| Crystal | Case | Theory | Remark | Result |
|---|---|---|---|---|
| bare tetragonal SrTiO3(001), SrO-ended | ordered monolayer of the amine C6H7N (R-NH2 → RNH2*, R = phenyl) | BEEF-vdW on rev-vdW-DF2 geometries | this kind of calculation missed its lab check; at one density or more, protons moved, so the layer isn't quite the equation's product | grafting density giving the lowest per-molecule energy (of 2.2, 3.3 and 4.95) 2.20 molecules/nm² |
| bare θ-TaN(0001), ending in Ta | ordered monolayer of the carboxylic acid C9H18O2 (R-COOH → RCOO* + ½ H2, R = octyl) | rev-vdW-DF2 | this kind of calculation missed its lab check; at one density or more, a carboxylate has bent over, and binds through its carbon too | grafting density giving the lowest per-molecule energy (of 3.84, 4.48 and 5.38) 3.84 molecules/nm² |
| pristine Ni(111) | ordered monolayer of the phosphonic acid C11H25O3P (R-PO(OH)2 → RPO3H* + ½ H2, R = undecyl) | optB88-vdW on rev-vdW-DF2 geometries | this kind of calculation missed its lab check | grafting density giving the lowest per-molecule energy (of 3.21, 3.85 and 4.81) 4.81 molecules/nm² |
| unfunctionalized GaN(10-10) | ordered monolayer of the phosphonic acid C6H7O3P (R-PO(OH)2 → RPO3H* + H*, R = phenyl, H* on a surface anion) | optB88-vdW on rev-vdW-DF2 geometries | this kind of calculation missed its lab check; at one density or more, protons moved, so the layer isn't quite the equation's product | grafting density giving the lowest per-molecule energy (of 2.43, 3.04 and 4.06) 3.04 molecules/nm² |
| unfunctionalized NiAl(110) | ordered monolayer of the phosphonic acid C11H23O3P (R-PO(OH)2 → RPO3H* + ½ H2, R = undec-10-enyl) | rev-vdW-DF2 | this kind of calculation missed its lab check | grafting density that minimizes the energy per molecule (candidates 3.46 and 4.33) 4.33 molecules/nm² |
| pristine Ru(0001) | ordered monolayer of the alkyne C12H5F17 (R-C≡CH → RCC* + ½ H2, R = 1H,1H,2H,2H-perfluorodecyl) | rev-vdW-DF2 | this kind of calculation missed its lab check | grafting density giving the lowest per-molecule energy (of 2.27, 2.65 and 3.17) 2.65 molecules/nm² |
| unfunctionalized AlN(10-10) | ordered monolayer of the thiol C2H6S (R-SH → RS* + H*, R = ethyl, H* on a surface anion) | BEEF-vdW on rev-vdW-DF2 geometries | this kind of calculation missed its lab check | grafting density giving the lowest per-molecule energy (of 2.59, 3.24 and 4.32) 3.24 molecules/nm² |
| bare monoclinic WO3(001) | ordered monolayer of the carboxylic acid C8H8O2 (R-COOH → RCOO* + H*, R = benzyl, H* on a surface anion) | rev-vdW-DF2 | this kind of calculation missed its lab check; at one density or more, protons moved, so the layer isn't quite the equation's product | grafting density that minimizes the energy per molecule (candidates 1.84 and 3.69) 3.69 molecules/nm² |
| pristine (001) surface of β-Mo2N | ordered monolayer of the carboxylic acid C9H18O2 (R-COOH → RCOO* + ½ H2, R = octyl) | BEEF-vdW on rev-vdW-DF2 geometries | this kind of calculation missed its lab check; r2SCAN+rVV10's magnetism here may be an artefact | grafting density that minimizes the energy per molecule (candidates 3.69 and 5.54) 3.69 molecules/nm² |
| bare anatase TiO2(101) | ordered monolayer of the carboxylic acid C12H25NO2 (R-COOH → RCOO* + H*, R = 11-aminoundecyl, H* on a surface anion) | BEEF-vdW on rev-vdW-DF2 geometries | this kind of calculation missed its lab check | grafting density giving the lowest per-molecule energy (of 2.58, 3.45 and 5.17) 3.45 molecules/nm² |
| bare Au(111) | ordered monolayer of the alkyne C6H10 (R-C≡CH → RCC* + ½ H2, R = butyl) | optB88-vdW on rev-vdW-DF2 geometries | this kind of calculation missed its lab check; without the herringbone reconstruction | grafting density giving the lowest per-molecule energy (of 3.92, 4.58 and 5.49) 3.92 molecules/nm² |
| pristine Re(0001) | ordered monolayer of the phosphonic acid C10H6F17O3P (R-PO(OH)2 → RPO3H* + ½ H2, R = 1H,1H,2H,2H-perfluorodecyl) | r2SCAN+rVV10 on rev-vdW-DF2 geometries | this kind of calculation missed its lab check | grafting density giving the lowest per-molecule energy (of 2.54, 3.05 and 3.81) 3.81 molecules/nm² |
| pristine Al(111) | ordered monolayer of the carboxylic acid C12H24O2 (R-COOH → RCOO* + ½ H2, R = undecyl) | BEEF-vdW on rev-vdW-DF2 geometries | this kind of calculation missed its lab check | grafting density giving the lowest per-molecule energy (of 3.63, 4.15 and 4.84) 3.63 molecules/nm² |
| pristine Ir(111) | ordered monolayer of the alkyne C20H38 (R-C≡CH → RCC* + ½ H2, R = octadecyl) | rev-vdW-DF2 | this kind of calculation missed its lab check | grafting density giving the lowest per-molecule energy (of 3.93, 4.49 and 5.24) 3.93 molecules/nm² |
| bare rutile GeO2(110) | ordered monolayer of the phosphonic acid C18H39O3P (R-PO(OH)2 → RPO3H* + H*, R = octadecyl, H* on a surface anion) | optB88-vdW on rev-vdW-DF2 geometries | this kind of calculation missed its lab check; sensitive to the slab's thickness; at one density or more, not every molecule is bonded to the surface; at one density or more, protons moved, so the layer isn't quite the equation's product | grafting density giving the lowest per-molecule energy (of 2.8, 3.74 and 4.2) 2.80 molecules/nm² |
| diamond(111), with one H on each top C atom | ordered monolayer of the alkyne C6H10 (C-H* + R-C≡CH → C-CH=CHR*, R = butyl) | rev-vdW-DF2 | this kind of calculation missed its lab check | grafting density giving the lowest per-molecule energy (of 3.65, 4.56 and 5.21) 4.56 molecules/nm² |
| unfunctionalized ZrN(100) | ordered monolayer of the carboxylic acid C7H6O2 (R-COOH → RCOO* + ½ H2, R = phenyl) | r2SCAN+rVV10 on rev-vdW-DF2 geometries | this kind of calculation missed its lab check | grafting density giving the lowest per-molecule energy (of 3.18, 3.82 and 4.77) 4.77 molecules/nm² |
| bare SnO2(110) in the rutile structure | ordered monolayer of the alcohol C10H5F17O (R-OH → RO* + H*, R = 1H,1H,2H,2H-perfluorodecyl, H* on a surface anion) | BEEF-vdW on rev-vdW-DF2 geometries | this kind of calculation missed its lab check; sensitive to the slab's thickness | grafting density giving the lowest per-molecule energy (of 1.86, 2.33 and 3.11) 1.86 molecules/nm² |
| pristine Nb(110) | ordered monolayer of the phosphonic acid C8H19O3P (R-PO(OH)2 → RPO3H* + ½ H2, R = octyl) | r2SCAN+rVV10 on rev-vdW-DF2 geometries | this kind of calculation missed its lab check | grafting density giving the lowest per-molecule energy (of 3.72, 4.34 and 5.21) 3.72 molecules/nm² |
| bare Ti(0001) | ordered monolayer of the carboxylic acid C9H18O2 (R-COOH → RCOO* + ½ H2, R = octyl) | r2SCAN+rVV10 on rev-vdW-DF2 geometries | this kind of calculation missed its lab check; r2SCAN+rVV10's magnetism here may be an artefact; at one density or more, a carboxylate has bent over, and binds through its carbon too; at one density or more, without spin, though the layer may be magnetic | grafting density giving the lowest per-molecule energy (of 3.85, 4.49 and 5.39) 3.85 molecules/nm² |
| unfunctionalized TiN(100) | ordered monolayer of the phosphonic acid C6H2F5O3P (R-PO(OH)2 → RPO3H* + ½ H2, R = pentafluorophenyl) | optB88-vdW on rev-vdW-DF2 geometries | this kind of calculation missed its lab check | grafting density giving the lowest per-molecule energy (of 2.8, 3.2 and 3.74) 3.74 molecules/nm² |
| unfunctionalized Cu2O(111) | ordered monolayer of the carboxylic acid C8H8O2 (R-COOH → RCOO* + H*, R = benzyl, H* on a surface anion) | BEEF-vdW on rev-vdW-DF2 geometries | this kind of calculation missed its lab check; a non-stoichiometric surface may be more stable; at one density or more, not every molecule is bonded to the surface; at one density or more, protons moved, so the layer isn't quite the equation's product; at one density or more, includes a rearrangement of the surface | grafting density that minimizes the energy per molecule (candidates 3.23 and 4.84) 3.23 molecules/nm² |
| bare CoSi2(111), ending in a Si-Co-Si trilayer | ordered monolayer of the carboxylic acid C5H10O2 (R-COOH → RCOO* + ½ H2, R = butyl) | optB88-vdW on rev-vdW-DF2 geometries | this kind of calculation missed its lab check; at one density or more, includes a rearrangement of the surface | grafting density giving the lowest per-molecule energy (of 3.28, 4.1 and 5.47) 4.10 molecules/nm² |
| bare monoclinic HfO2(001) | ordered monolayer of the carboxylic acid C13H10O2 (R-COOH → RCOO* + H*, R = biphenyl-4-yl, H* on a surface anion) | rev-vdW-DF2 | this kind of calculation missed its lab check; at one density or more, includes a rearrangement of the surface | grafting density that minimizes the energy per molecule (candidates 2.53 and 3.79) 2.53 molecules/nm² |